At the r2SCAN+rVV10 level, Al-doped tetragonal (P42/nmc) Hf₀.₅Zr₀.₅O₂ with Al on 12.5% of cation sites and compensating vacancies on 3.12% of O sites (film constrained in plane to the (111) net of the polar phase, biaxially strained by 0%, own lowest-energy orientation, alloy modeled by one Hf₁₄Zr₁₄Al₄O₆₂ SQS) (remark: the tetragonal cell is distorted, and is tetragonal only on average) shows an ECN(O) of 3.1 and an average length of bonds to O of 2.084 Å. According to r2SCAN+rVV10, the reaction Hf* + 4 Cl* + 3 HI(g) → Hf vacancy + HfClI3(g) + 3 HCl(g) at a top Hf atom (originally bonded to 4 O and 3 Cl) on HfO₂(1̄11) (monoclinic, chlorinated surface, 9.2 Cl/nm²) (A = 1.31 nm² per surface cell) (remark: this method missed its lab check on which materials etch; includes the strain of a crowded layer; may include a rearrangement of the surface) has a ΔE_overall per atom removed of 1.92 eV. At the transition-state theory on r2SCAN+rVV10 level, a single Ru adatom on two layers of pseudomorphic Ta on Mo(110) (remark: not checked against measurements; the added element's arrangement is assumed) shows a rate constant k_hop(25 °C) per path, easiest direction of 69 s⁻¹, a rate constant k_hop(100 °C) per path, easiest direction of 8500 s⁻¹, a rate constant k_hop(250 °C) per path, easiest direction of 2.1e+06 s⁻¹ and a rate constant k_hop(400 °C) per path, easiest direction of 4.3e+07 s⁻¹. At the LAK ΔSCF on r2SCAN geometries level, a Zn atom (with a share of the trapped electrons; neighbours O at 1.93, 1.99 and 2.12 Å; nearest metal In at 2.69 Å; 2.92 Å from the defect) at interstitial H (charge -1; as a hydroxyl; nearest metals Ga at 2.5 Å, In at 2.6 Å, Zn at 2.8 Å, Zn at 2.9 Å and In at 3.1 Å) in amorphous InGaZnO₄ (a-InGaZnO₄) (remark: not checked against measurements; a learned potential made the glass; it may ionize in a larger cell; metals trap two of the electrons, and in HSE06 such forms are almost never as stable as charge +1; without the cell's charged background, about 0.2 eV higher per unit of positive charge) shows a Zn 2p XPS binding energy shift vs. the mean over Zn atoms in the defect-free film of -0.45 eV.